DFT results

Q: What does LAK with a full core hole on r2SCAN geometries give for an O atom (neighbours Ga at 1.86 Å (which has 4 O), Zn at 1.98 Å (4 O), Zn at 2.00 Å (5 O)) in amorphous Ga-Zn mixed oxide with a molar Ga-to-Zn ratio of 2:1 (defect-free, quenched sample 3, 1 eV broadening, energy scale calibrated to ZnO's measured peak) (remark: not checked against measurements; a learned potential made the glass)?
A: The peak cross-section of the O K-edge absorption (1st of 4 peaks) is 0.85 Mb, the peak cross-section of the O K-edge absorption (2nd of 4 peaks) is 0.87 Mb, the peak cross-section of the O K-edge absorption (3rd of 4 peaks) is 0.74 Mb and the peak cross-section of the O K-edge absorption (4th of 4 peaks) is 0.47 Mb.

Task: estimate the r2SCAN result for cubic ZnS (F-43m) with a 3.12% Br fraction on the S sublattice (8.0×10²⁰ cm⁻³) (periodic array of neutral dopants, at the undoped r2SCAN lattice) (remark: not checked against measurements; rough, as the carriers share unlike valleys).
Answer: mean linear lattice strain if the cell were freed 0.532 %, linear lattice strain per dopant density 6.66 Å³ and calculated change in the band gap from the dopants' lattice strain alone -0.074 eV

Task: estimate the transition-state theory on rev-vdW-DF2 with r2SCAN+rVV10's prefactor result for a single Al adatom on clean GaAs(110) (remark: the same calculation in r2SCAN+rVV10 missed its lab check on barriers).
Answer: rate per path of hopping in the second easiest direction (25 °C) 370 s⁻¹, rate per path of hopping in the second easiest direction (100 °C) 39000 s⁻¹, rate per path of hopping in the second easiest direction (250 °C) 8e+06 s⁻¹ and rate per path of hopping in the second easiest direction (400 °C) 1.5e+08 s⁻¹

Q: What does optB88-vdW//rev-vdW-DF2 give for atomic H adsorbed on Al/Sc-terminated Al3Sc(111) precovered with 6.0 I per nm² (1.16 nm² cell) (remark: the same calculation in rev-vdW-DF2 missed its lab check on clean surfaces)?
A: The formation energy (against H2(g)) is -0.30 eV and the change in adsorption energy from the clean surface (positive if weaker) is 0.13 eV.

Q: What does ωB97M-V/SMD//B3LYP-D4 with no outer waters give for aqueous [Cr(C6H5O7)(OH)(H2O)2]⁻ (octahedral, quartet, ligand bound by 1 alcohol O and 2 carboxyl O, protonated at carboxyl O; ligand, in any protonation state: citrate)?
A: The intrinsic atomic orbital charge on Cr is 1.48 e, the intrinsic atomic orbital charge on the citrate ligand is -2.15 e, the intrinsic atomic orbital charge on the hydroxide ligand is -0.63 e, the mean intrinsic atomic orbital charge per water ligand is 0.15 e, the intrinsic atomic orbital charge on the most positive H is 0.438 e and the spin population on Cr is 2.90.

Task: estimate the r2SCAN+rVV10 result for the reaction SnH2* → SnH* + H* (decomposition of an adsorbed fragment; the group's H moves to a surface Ge atom that is two bonds from its site) bridging the two atoms of one dimer (Ge and Ge) on (001)-(2×1) surface of Ge, clean away from the reaction site (2.56 nm² cell).
Answer: length of the new H-Ge bond in the product 1.54 Å

Task: estimate the transition-state theory on PBEsol with r2SCAN+rVV10's prefactor result for Ni/Pt(100) (single adatom) (remark: the same calculation in r2SCAN+rVV10 missed its lab check on barriers; the prefactor is assumed, and may be tenfold off).
Answer: rate per path of exchange with a surface atom (25 °C) 1.9 s⁻¹, rate per path of exchange with a surface atom (100 °C) 570 s⁻¹, rate per path of exchange with a surface atom (250 °C) 380000 s⁻¹ and rate per path of exchange with a surface atom (400 °C) 1.4e+07 s⁻¹

Task: estimate the optB88-vdW//rev-vdW-DF2 result for Ta(CH3)3Cl2(ads) → Ta(CH2)(CH3)2Cl2(ads) + H(ads) on Si-terminated TaSi2(10-12), CH3-precovered at 6.5 nm⁻² (1.53 nm² cell) (remark: the same calculation in rev-vdW-DF2 missed its lab check on clean surfaces' barriers; the surface itself rearranges; the layer rearranges into a higher form than its reference, and a lower one may exist; a lower path, on which other bonds change too, may exist).
Answer: activation barrier from the adsorbed reactant 1.82 eV and energy of the transition state relative to the gas-phase reactant 1.17 eV

Task: estimate the PBEsol on HSE06 geometries result for a nitrogen interstitial adjacent to a germanium dopant on an aluminum site (N_i–Ge_Al) in 2H-AlN (charge -1, spin 1/2, about Cs symmetry, nucleus: Al with 4 N at 1.89 to 1.91 Å, 2.72 Å from the atom with the most spin, mean of 2 alike) (remark: this charge is never the stable one).
Answer: quadrupole coupling eQVzz/h of ²⁷Al -1.67 MHz and net spin on the atom (in its Voronoi cell) 0.040 electrons

Q: What does r2SCAN on PBEsol geometries give for randomly distributed substitutional Zn on Rh sites in Rh (#225) (5.8 per 100 lattice sites)?
A: The density of states at the Fermi level is 1.2 states/(eV atom).

Task: estimate the HSE06-D3(BJ)//r2SCAN+rVV10 result for the reaction CuI* → Cu vacancy + CuI(g) at a top Cu atom (originally bonded to 3 Cl) on CuCl (110) (1.60 nm² cell) (remark: not checked against measurements; the whole slab distorted, so it may not be the real surface).
Answer: desorption energy of the etch product 3.14 eV

Q: What does harmonic transition-state theory on r2SCAN+rVV10//rev-vdW-DF2 give for the reaction MoO2Cl2* → MoO2Cl* + Cl* on Si-terminated tetragonal MoSi2(112) precovered with 6.5 CH3 per nm² (1.24 nm² cell) (remark: the same calculation in rev-vdW-DF2 missed its lab check on clean surfaces' barriers; the layer has a lower arrangement that the search missed; the surface itself rearranges; the layer rearranges into a higher form than its reference, and a lower one may exist; may include a further rebuilding of the surface; may be too fast, as any rise to the separated fragments isn't counted)?
A: The log10 of the reaction probability per collision from the gas (300 °C, if the layer doesn't block it) is 0.0.

Task: estimate the harmonic transition-state theory on RPBE//rev-vdW-DF2 result for the surface reaction SiBrCl3(a) → SiCl3(a) + Br(a) on the Si termination of HfSi(210) (unit cell axes b < c < a) (remark: the path may rise further; only an estimate, as no saddle converged; the reactant is unbound in this method, so this means little).
Answer: log10 of the forward rate constant in s⁻¹ (200 °C) 7.5, log10 of the forward rate constant in s⁻¹ (300 °C) 8.4 and log10 of the forward rate constant in s⁻¹ (400 °C) 9.0

Task: estimate the rev-vdW-DF2 on r2SCAN+rVV10 geometries result for the reaction Ge-Ge + HF → Ge-F + H-Ge of one molecule with one Ge-Ge bond in amorphous-phase GeSe (mean over 3 typical bonds) (remark: barely checked against measurements; a learned potential made the glass; probably about 0.2 eV too low, to judge by coupled cluster on molecules; many such bonds gave no path).
Answer: transition-state energy (relative to the free gas and the empty glass) 1.38 eV and activation barrier (from the molecule's lowest state beside the bond) 1.47 eV

Q: What does HSE06 give for a threefold As with two Ga and one As neighbour, carrying a dangling bond, near the interface of Al2O3 on As-terminated GaAs(001) (1.6 Å into the GaAs from interface 2, the lower As-terminated (001) face of GaAs against Al2O3, total charge +1, reaction: As-H + H in a bond of the channel → bare As + H2) (remark: one path at one site in one model; a route with other bond changes is lower; the bonds that change differ from those named; an end point may not be fully relaxed; not checked against measurements)?
A: The forward barrier is 2.13 eV and the reverse barrier is 0.82 eV.

Task: estimate the DD-RSH-CAM result for a rhodium dopant on an aluminum site (RhAl) in YAG (Y3Al5O12) (on the 16a site with 6 O neighbours at a mean 1.92 Å) (remark: less sure for a partly filled d or f shell; the host's gap may be too wide).
Answer: transition level above valence band (-1/-2) 6.49 eV and transition level below conduction band (-1/-2) 1.59 eV